Calculated properties

- amorphous multicomponent oxide with In, Ga and Zn cations in a mole ratio of 2:3:1, Ga atom (bonded to 5 O and 1 H; to 5 O without the defect; 2.10 Å from the defect) at an O vacancy holding one H (charge -1; as H on metal; the missing O was bonded to 1 In, 2 Ga and 1 Zn; nearest metals Zn at 1.5 Å, Ga at 1.8 Å, Ga at 2.1 Å, Zn at 2.6 Å and In at 3.6 Å): r2SCAN (remark: not checked against measurements; a learned potential made the glass; metals trap two of the electrons, and in HSE06 such forms are almost never as stable as charge +1; without the cell's charged background, about 0.2 eV higher per unit of positive charge; with the core hole its sign may differ) ΔEB(Ga 1s, initial state) with respect to the pristine-film Ga average 0.16 eV, initial-state Ga 1s core-level binding energy shift relative to the same atom in the defect-free structure 0.34 eV
- α-quartz silicon(IV) oxide, pair made of N substituting for O and a H interstitial defect, charge +1, C1 symmetry, local vibrational mode: the only one, mainly a stretch of N-H: r2SCAN mode kinetic energy fraction on the defect H 0.93, mode kinetic energy fraction on the defect N 0.07, inclination to the c axis of the motion of the hydrogen atom in the defect 80 °
- InGaZnO4 quenched into the amorphous state at 3 K ps⁻¹, O atom (bonded to 4 In; to 4 In and 1 Zn without the defect; 2.67 Å from the defect) at an O vacancy (charge 0; the missing O was bonded to 2 In and 1 Ga; nearest metals Ga at 1.6 Å, In at 1.8 Å, In at 2.4 Å, Ga at 3.3 Å and Zn at 3.4 Å): LAK on r²SCAN geometries (remark: such values missed their lab check; a learned potential made the glass) NQCC C_Q for ¹⁷O -2.63 MHz
- the reaction CH3OH* → CH2OH* + H* on Mo(111): rev-vdW-DF2 (remark: this method missed its lab check) Ea from the adsorbed reactant 0.81 eV, transition-state level on the energy profile, with the gas-phase reactant as zero -0.09 eV
- reaction SiH2SiH2* → 2 SiH2* on Si-terminated C54-TiSi2(111): rev-vdW-DF2 (remark: not checked against measurements) ΔE_rxn (species adsorbed separately) -0.10 eV
- In-for-Sn substitution in suspended single-layer SnS with puckered (phosphorene-like) structure: dielectric-dependent range-separated hybrid r²SCAN (remark: such values missed their lab check) (+1/-1) level relative to the valence band maximum 1.44 eV, (+1/-1) level's depth below the conduction band minimum 1.64 eV, (+1/-1) transition level referenced to vacuum -4.23 eV
- alpha-aluminium oxide in R-3c, pair made of a H interstitial defect and a H interstitial defect, charge +1, spin 1/2, about C1 symmetry, nucleus: H with 1 H at 1.14 Å, part of the defect and with the most spin: HSE06 (remark: this charge is never the stable one) ¹H principal hyperfine coupling constant (smallest in magnitude) 1170 MHz, ¹H A-tensor principal component of second-largest magnitude 1181 MHz, ¹H principal hyperfine coupling constant (largest in magnitude) 1205 MHz
- an isolated pair of neutral F and Kr atoms, lowest electronic state found, relative to the separate atoms: scalar-relativistic r²SCAN (remark: not checked against measurements) interaction energy at a separation of 1 Å 48.99 eV, interaction energy at a separation of 1.1 Å 30.09 eV, interaction energy at a separation of 1.2 Å 18.97 eV, interaction energy at a separation of 1.3 Å 12.21 eV, interaction energy at a separation of 1.4 Å 7.910 eV, interaction energy at a separation of 1.5 Å 5.061 eV